compound  system  method  remark  decades of uptake selectivity, TiN(100) over HfO₂, at 150 °C  decades of uptake selectivity, TiN(100) over HfO₂, at 250 °C  decades of uptake selectivity, TiN(100) over HfO₂, at 350 °C
pristine TiN(100) against an amorphous HfO₂ surface carrying 6.7 OH groups per nm²  initial uptake of tetrakis(dimethylamido)hafnium after the inhibitor butanal (100 Pa; a full layer wherever it stays), precursor partial pressure 10 Pa  transition-state theory on r2SCAN+rVV10 (no better than guessing on published processes)  this method missed its lab check on sticking probabilities; first steps on ideal surfaces, not a film's selectivity; one patch of a glass that a learned potential made; this approach missed its lab check on selectivity; uptake on HfO2 is rough; uptake on TiN(100) may be too low  -44.4  -38.1  -33.8